H_i near the SiO$_{2}$/4H-SiC interface, polar (0001) and (000-1) faces, 1.6 Å into the amorphous SiO2 from interface 1, the Si face, (0001), of 4H-SiC against SiO2, bonded to 1 O at charge +1, bonded to 1 Si at charge -1 / HISS (remark: one site in one model; a metastable level in HSE06; the H stays a proton, with its electrons on the stack's own atoms; its depth differs with its charge; the same calculation in HSE06 missed its lab check) / ε(0/-1) − E$_{VBM}$, 4H-SiC: 2.14 eV
amorphous InGaZnO4 (cooled at 3 K/ps), Ga atom (bonded to 5 O; 3.72 Å from the defect) at interstitial H (charge -1; as H on metal; nearest metals Zn at 1.8 Å, In at 1.9 Å, Zn at 2.5 Å, In at 3.4 Å and Zn at 3.5 Å) / r2SCAN meta-GGA (remark: such values missed their lab check; a learned potential made the glass; usually not the lowest form at this charge; includes a lasting rearrangement of the glass) / C_Q(⁷¹Ga): 24.8 MHz / electric field gradient asymmetry parameter: 0.27
N$_{2}$H$_{4}$ on clean Rh(111), coverage 1.01 per nm², intact / r2SCAN+rVV10 (remark: this method missed its lab check) / binding energy to the surface (negative if bound): -1.76 eV
adsorbate-free TiN(100), ordered monolayer of the sulfonic acid C12H26O3S (R-SO3H → RSO3* + ½ H2, R = dodecyl) / r2SCAN+rVV10 on rev-vdW-DF2 geometries (remark: not checked against measurements; a small difference, which magnifies errors) / differential reaction energy per molecule from 3.20 to 3.74 molecules/nm² (negative = favorable): -3.6 eV / differential reaction energy per molecule from 3.74 to 4.48 molecules/nm² (negative = favorable): -4.2 eV
gaseous GaH2(OH), name: dihydrido(hydroxo)gallium / ωB97M-V without VV10//ωB97X-D3(BJ) (remark: not checked against measurements) / static electronic polarizability (α$_{xx}$ + α$_{yy}$ + α$_{zz}$)/3: 5.16 Å^3
amorphous Si$_{3}$N$_{4}$ with surface densities of 4.3 NH$_{2}$ and 4.3 NH per nm², MoCl5 adsorbed on a full inhibitor layer of benzoic acid (bound by PhCOOH + NH2* → C7H5O2* + NH3; 4.3 per nm²), 1.16 nm² cell / optB88-vdW//r2SCAN+rVV10 (remark: not checked against measurements; one patch of a glass that a learned potential made; the slab has a lower form) / adsorption energy of the intact molecule, negative when bound: -0.83 eV
a free-standing (112) film of 3 cation layers cut from tetragonal (P42/nmc) Hf0.5Zr0.5O2, indexed on a 3.6 × 3.6 × 5.2 Å cell, Hf and Zr in alternate planes, bare, held to its symmetry / HSE06 on r2SCAN+rVV10 geometries (remark: not checked against measurements) / parent-crystal ΔE vs. bulk monoclinic (P21/c): 124.8 meV per cation
Ta_6 on unpassivated Si(100) p(2×2) (buckled-dimer reconstruction), lowest form found, unreacted with the surface / rev-vdW-DF2 (remark: the same calculation in r2SCAN+rVV10 missed its lab check; an atom lies within the surface; a larger cell may hold a lower, longer shape; rests on an intact structure that is metastable against reacting with the surface; the flat form isn't level) / energy per atom relative to the bulk metal: 0.99 eV / average binding energy per atom of the supported cluster, free-atom reference (positive = bound): 7.27 eV / fragmentation energy, N → 4 + 2 atoms, both fragments adsorbed: 1.93 eV / fragmentation energy, N → 3 + 3 atoms, both fragments adsorbed: 2.50 eV
amorphous indium-zinc oxide (1:3 In:Zn), O atom (bonded to 1 In and 3 Zn; 2.78 Å from the defect) at interstitial H (charge +1; as a hydroxyl; nearest metals Zn at 2.4 Å, Zn at 2.5 Å, Zn at 2.5 Å, Zn at 2.5 Å and In at 2.6 Å) / HSE06 on r2SCAN geometries (remark: such values missed their lab check; a learned potential made the glass) / C_Q(¹⁷O): 4.88 MHz
gas-phase reaction Al(CH3CH(CH3)O)(CH3)2 + Si(NH2)(OSiH3)3 → Al(CH3)2(NH2) + Si(OSiH3)3(OCH(CH3)2), second reactant: a molecular model of an amino group on oxide; surface modeled: silicon oxynitride / ωB97X-D3(BJ) / reacting Al-O bond length in reactant 1: 1.70 Å / Mayer bond index for the Al-O bond that reacts in the first reactant: 1.14 / Hirshfeld atomic charge on aluminum in reactant 1: 0.61 e / internuclear distance of the reacting Si–N bond in the second reactant: 1.70 Å / Mayer bond order of the reacting Si-N bond in the second reactant: 1.31 / Si Hirshfeld charge (reaction site, second reactant): 0.58 e
interstitial H in amorphous Ga-Zn oxide (Ga:Zn = 1:1), 32 sampled sites that can trap electrons, Fermi level at the conduction band minimum / r2SCAN meta-GGA (remark: a learned potential made the glass) / percentage of sites whose stable charge state is +1: 100 %
gaseous EtSH, name: ethanethiol / ωB97X-D3(BJ) / C-H bond distance: 1.093 Å / C–C distance: 1.522 Å / C-S bond distance: 1.813 Å / S-H bond distance: 1.339 Å
InSb, Cr in an interstitial position (Cr$_{i}$) / DD-RSH-CAM (remark: a lower state may be missing; a further charge may be stable; this method missed its lab check) / maximum stable charge state: 1 e / minimum stable charge state: 0.00 e
a regular Hf-O bond near the interface of amorphous HfO2 on amorphous SiO2, 2.1 Å into the amorphous HfO2 from interface 1, total charge 0, reaction: Hf-O + H2 → Hf-H + H-O / HISS (remark: one path at one site in one model; not checked against measurements) / ΔE$_{IS}$ vs. neutral site + H$_{2}$(g): 0.36 eV / transition-state energy, E$_{TS}$, with the bare neutral site and H$_{2}$ in the gas phase as the energy zero: 2.35 eV / final-state energy relative to the isolated neutral site and gas-phase H$_{2}$: 2.01 eV
organosilicate glass (SiCOH) with one methyl group to each Si (modelled as Si22C22O33H66), one CO2 molecule, at one cell's lowest site, centred 2.34 Å from the nearest atom of the undisturbed glass, closest contact O to H 2.45 Å, at rest / r2SCAN+rVV10 (remark: the glass is a bond-switching model) / guest harm. vib. freq. (7th highest, glass fixed): 90 cm-1 / guest harm. vib. freq. (8th highest, glass fixed): 70 cm-1 / guest harm. vib. freq. (9th highest, glass fixed): 40 cm-1
α-cristobalite SiO$_{2}$ (101) with silanol number α$_{OH}$ = 4.9 nm⁻² (single silanols), surface O atom (bonded to Si, and to Mo of the adsorbate; 0.3 Å below the adsorbate-free surface's top heavy atom) beside the adsorbed product of the step O-MoCl4* + BEt3 → O-MoEtCl3* + BEt2Cl (earlier: MoCl5 binds at O-H and loses Cl as HCl), coverage 0.61 per nm² / PBEsol ΔSCF on r2SCAN+rVV10 geometries (remark: its lab check passed, but had no case like this; the product may have lower forms) / O 1s XPS binding energy referred to the vacuum level of the surface before adsorption and calibrated to a single measured peak: 538.12 eV / oxygen 1s core-electron binding energy shift (ΔCEBE) from the same level in the substrate: 0.18 eV
cubic Cu2O (red copper oxide) (space group Pn-3m, #224), Er on the Cu site / r2SCAN with HSE06 band edges (remark: spin-orbit coupling matters here, and is left out; the carriers probably lie mostly on the host's atoms; 4f levels left out) / ε(2+/+) − E$_{v}$: 1.51 eV / E$_{c}$ − ε(2+/+): 0.52 eV
In dangling bond (backed by two As and one O) with added H near the interface of HfO2 on In-terminated InAs(001), 0.2 Å into the InAs from interface 1, the upper cation-terminated (001) face of InAs against HfO2 / HISS (remark: one site in one model; a lower structure may be missing; not checked against measurements) / ΔE(passivation) with H$_{2}$ molecules as the source or sink of atoms, for ε$_{F}$ at midgap in InAs (negative values exothermic): 0.48 eV
t-PbTiO$_{3}$(001) (space group P4mm) between Ir-terminated IrAl(001) electrodes in short circuit, 16 cation planes thick, ending in TiO2 below and PbO above, CsCl-type IrAl strained to fit the film, abrupt single-domain model / spin-polarized r2SCAN+rVV10 on geometries relaxed without spin (remark: not checked against measurements; the electrode is strained by up to 8.3%) / energy of the up-polarized state relative to the down-polarized state: -0.76 J m-2
SnAu (space group P6$_{3}$/mmc), shear displacement of 1/3[2-1-10] across the (01-11) slip plane, between atomic planes 1.30 Å apart / r2SCAN meta-GGA (remark: not checked against measurements) / unstable stacking energy, atoms relaxed only perpendicular to the fault plane: 681 mJ/m² / fraction of the full slip at which the generalized stacking fault energy peaks, relaxed only along the normal: 0.5 / ideal shear strength (atoms relaxed only normal to the slip plane): 5.45 GPa
reaction W(Cp)* + O* → W(cyclo[CCHCHCHCH])* + OH* on W(110) / rev-vdW-DF2 (remark: this method missed its lab check) / ΔE‡ from the separately adsorbed reactants: 1.42 eV
nitrogen substituting for oxygen in amorphous indium gallium zinc oxide (In:Ga:Zn = 4:2:3), at an O site originally bonded to Ga at 1.83 Å, Zn at 2.03 Å, In at 2.18 Å, Fermi level at the conduction band minimum, against ½N2 and ½O2 / HISS (remark: a learned potential made the glass; not checked against measurements, and a related check on crystals missed; one site in one model) / defect formation energy, q = +1: 5.62 eV / defect formation energy, q = -1: 4.09 eV
H$_{3}$PO$_{4}$-mediated Si–O bond scission in the SiO$_{2}$ model cluster Si(OSiH$_{3}$)$_{2}$Cl-OSiH$_{3}$ in water, 3 further explicit waters, etchant at 1 mol/L, associative path / LC-ωPBE-D3(BJ)/SMD//B3LYP-D4 (remark: this method missed its lab check) / maximum Gibbs energy rise from the reactants or any minimum to a later transition state at 25 °C: 72.9 kJ mol⁻¹ / base-10 logarithm of the per-bond Eyring rate in s⁻¹ at 25 °C and an etchant concentration of 1 mol L⁻¹: 0.0
Al2O3 on Al0.25Ga0.75N(0001), O atom (bonded to 4 Al at 1.83 to 2.01 Å; 2.2 Å from the defect's centre; 2.6 Å into the amorphous Al2O3 from the interface at the Ga face (0001) of Al0.25Ga0.75N) at an O vacancy (charge +2; 0.8 Å into the amorphous Al2O3 from the interface at the Ga face (0001) of Al0.25Ga0.75N) in a stack / PBEsol ΔSCF on HSE06 geometries (remark: atoms' shifts narrowly missed their lab check; one small model of the interface; the glass has partly ordered) / O 1s core-level shift with respect to the mean binding energy in the interior of a-Al$_{2}$O$_{3}$ without the defect: 1.90 eV / oxygen 1s chemical shift excluding final-state screening, referred to the average photoemission line inside the amorphous Al$_{2}$O$_{3}$ film without the defect: 2.05 eV / O 1s final-state shift, referenced to the mean peak position in the interior of the pristine amorphous Al$_{2}$O$_{3}$: -0.15 eV